formula & symmetry & system & functional & remark & electron affinity χ [eV] \\
\hline
Ge1 Sb2 Te4 & - & two-dimensional structure & PBEsol & - & 4.13 \\
Bi2S3 & R-3m & sheet, 2 layers & r2SCAN+D3(BJ) & - & 5.23 \\
S3 Se1 Sn4 & Pm & two-dimensional structure, 1 layer & PBE & doubtful & 3.22 \\
HfNiSn half-Heusler(110) & - & 4.3 Å film & PW91 & - & 3.63 \\